| Formula | Symmetry | Case | experiment | Functional | Computed band gap [eV] |
|---|---|---|---|---|---|
| Au2GaMg | P6_3/mmc | under biaxial strain of +1.5% in the (11-20) plane | - | r2SCAN+rVV10 | 0.00 |
| In2TeSe | Fmmm | - | - | GW (G0W0@HSE06) | 0.61 |
| CrLaO3 | R-3c | - | CrLaO3 (orthorhombic, Pnma): optical gap 3.4 eV (optical measurement) | HSE06 | 4.48 |
| BaFeO6Pt | P-31c | alternating spin-up and spin-down (0001) planes | - | MN12-SX | 0.00 |
| CdS3Sn2 | I4/mmm | I4mm-type ordering | - | TASK | 0.00 |
| Mo5TaTi2 | P4/mmm | - | - | LDA | 0.00 |
| UCoGa5 | P4/mmm | +3% uniaxial strain along [001] | unstrained UCoGa5 (P4/mmm): band gap 0 eV (a metal, no gap) | PBEsol+SOC | 0.00 |
| CoSn2 | I4/mcm | -0.75% uniaxial strain along [001] | - | PBEsol | 0.00 |